DFT results

- FeTh2N4 (I4/mmm), (112) surface: PBEsol WF 3.24 eV